Simulation summary

At the PET-OMAD-S (machine-learned potential) level, RhF$_3$ (rhodium fluoride) (R$\bar{3}$c, no. 167) shows a single-crystal elastic constant C44 of 61.64 GPa, a ν (Hill average) of 0.250, a v$_L$ (polycrystal) of 4.455 km s⁻¹, a transverse wave speed c$_T$ in a polycrystalline solid of 2.572 km s⁻¹ and a Θ$_D$ (elastic) of 374.1 K.
At the PET-OMat-S (machine-learned potential) level, Cd$_4$HgTe$_5$ (cadmium mercury telluride) (I$\bar{4}$m2, no. 119) shows a single-crystal elastic constant C44 of 18.36 GPa, a ν (Hill average) of 0.332, a v$_L$ (polycrystal) of 2.935 km s⁻¹, a transverse wave speed c$_T$ in a polycrystalline solid of 1.472 km s⁻¹ and a Θ$_D$ (elastic) of 148.2 K.